Computed values

formula; symmetry; method; calculated Eg [eV]
Tl2HfCl6; Fm-3m; HSE06 hybrid DFT; 5.01
tetragonal Zr3Ge2; P4/mbm; r2SCAN meta-GGA; 0.00
monoclinic TlAlS2; C2/c; HSE06 hybrid DFT; 2.52
La4CS3; P2/c; HSE06 hybrid DFT; 0.00
tetragonal Ag6SiO4(SO4); I4_1/amd; HSE06 hybrid DFT; 0.91
monoclinic C11H16O8; P2_1; r2SCAN+rVV10; 2.94
Sc8P3Se4S; R-3m; r2SCAN meta-GGA; 0.00
monoclinic Li2Pb3Cl8; C2/m; HSE06 hybrid DFT; 4.33